Computed values

Within PBEsol, BaSrTi2O6 in Fm-3m (-3% biaxial strain in the (111) plane) is found to have a conduction-band effective mass of 0.51 m0. Within MACE-MPA-0+D3(BJ) (machine-learned potential), ordered In<sub>0.5</sub>Ga<sub>0.5</sub>P<sub>0.5</sub>As<sub>0.5</sub> in Pmm2 is found to have an atomic volume of 24.3 A^3/atom.